We ran HSE12 on a sheet of WSTe (Pmma) (1 layer) and found that its ionisation energy is 5.4 eV.
When substitutional Tl on the In site (TlIn) in BInIr$_3$ (#166) (substituted fraction x = 1/7) is calculated with r2SCAN, the density of electronic states g(E) within roughly 0.4 eV on either side of the Fermi level is 0.384 states/eV per atom.
We ran LDA on substitutional Bi on the Se site (BiSe) (next to 3 Ti) in MoSe$_2$Te$_2$Ti (#156) (substituted fraction x = 1/8) and found that its density of electronic states g(E) within roughly 0.4 eV on either side of the Fermi level is 0.488 states/eV per atom.
We ran PBEsol on VIr2 (I41/amd) and found that its elastic stiffness coefficient c$_{13}$ is 233.1 GPa, its elastic stiffness coefficient c$_{33}$ is 520.5 GPa, its elastic stiffness coefficient c$_{44}$ is 191.0 GPa, its largest on-site spin moment is 0.123 μB, its Poisson's ratio (Voigt–Reuss–Hill average) is 0.276 and its polycrystalline P-wave velocity is 5.649 km/s.
We ran rVV10 on a neutral Zr vacancy in Zr2TaNbTe8 (P-3m1) (36-atom cell) and found that its density of electronic states g(E) within roughly 0.4 eV on either side of the Fermi level is 0.630 states/eV per atom.
When the (111) surface plane of fluorite-type AuGa$_2$ (7.0 Å thick) is calculated with r2SCAN+rVV10, the density of electronic states g(E) within roughly 0.2 eV on either side of the Fermi level is 0.389 states/eV per atom.
We ran rVV10 on Pt$_5$SSe$_7$Te$_2$ (#2) (far configuration) and found that its density of electronic states g(E) within roughly 0.4 eV on either side of the Fermi level is 0.330 states/eV per atom and its E(pair) − E(isolated defects) is -0.003 eV.
When AlAs$_3$In$_3$Sb (#38) is calculated with PET-OMAD-S (machine-learned potential), the formation energy from the elements is -0.2 eV atom⁻¹.
We ran r2SCAN on Hf$_4$O (#221) and found that its density of electronic states g(E) within roughly 0.4 eV on either side of the Fermi level is 0.667 states/eV per atom.
When Sn substituting for Si in Sc3SiC (Pm-3m) (1 in 7) is calculated with r2SCAN+rVV10 (remark: doubtful: it includes the strain energy of another functional's geometry), the energy of substitution is -0.6 eV.
When Co$_3$O$_5$Sr$_2$ (#71) is calculated with HSE06, the magnetic moment per atom is 0.7 μ_B/atom.
We ran PBEsol on Br$_5$ClLa$_4$ (#12) (remark: without LO-TO splitting) and found that its ω$_{max}$(Γ) is 310 cm-1.
When CdIr$_7$V$_8$ (#69) (near configuration) is calculated with HSE06, the density of electronic states g(E) within roughly 0.4 eV on either side of the Fermi level is 0.606 states/eV per atom.
When the (11$\bar{2}$0) surface plane of Al$_2$AsIn$_2$Sb$_3$ (#156) (4.4 Å thick) is calculated with HSE06, the computed minimum direct band gap is 2.231 eV.
We ran r2SCAN on FPRaZn (#129) and found that its volume per atom is 22 Å³ per atom.
When FeIrPt6 (I4/mmm, tetragonal) is calculated with PBEsol (remark: without LO-TO splitting), the ω$_{max}$(Γ) is 225 cm-1.
When a sheet of W2Se3Te (P2/m) (1 layer) is calculated with LDA (remark: doubtful: it includes the strain energy of another functional's geometry), the formation energy from the elements is -0.4 eV atom⁻¹.
When substitutional Br on the Cl site (BrCl) in PbFCl-type ClGdO (substituted fraction x = 1/8) is calculated with SOGGA, the computed maximum gap around the Fermi energy is 3.062 eV and the computed occupied-unoccupied gap is 3.062 eV.
When Al$_3$Ga$_2$La$_3$O$_{14}$Sn (#150) is calculated with EV93, the electron band mass is 0.57 m_0.
When a neutral Sb vacancy in AgSbS2 (P-1) (32-atom cell, from the pure elements) is calculated with TPSS (remark: doubtful: it includes the strain energy of another functional's geometry), the formation energy E$_f$ is 1.8 eV.
We ran PBEsol on the (001) surface plane of BiCuPdSe$_3$ (#19) (13.3 Å thick) and found that its computed electronic band gap is 0.4 eV.
We ran HSE12 on the (001) surface plane of I$_3$Tl (#62) (9.6 Å thick) and found that its computed minimum direct band gap is 3.048 eV.
We ran HSE06 on Fe$_4$Pd$_4$Rh (#139) and found that its computed electronic band gap is 0.0 eV.
We ran PBEsol on a neutral Co-on-Ga antisite in Hf2Ir2Co2InGa (P-4m2) (32-atom cell) and found that its density of electronic states g(E) within roughly 0.4 eV on either side of the Fermi level is 0.568 states/eV per atom, its spin polarisation near the Fermi level is 1.53 %, its net spin magnetisation per cell is 9.917 μB and its largest on-site spin moment is 1.794 μB.